r2SCAN run on Pt2Ni3TiAl6 (space group Amm2), +0.75% uniaxial strain along [100] finished: maximum first-shell bond length around platinum = 3.300 angstrom
r2SCAN run on Ni3 Pt3 Ti2 (space group Pmmm, No. 47) finished: maximum first-shell bond length around platinum = 2.729 angstrom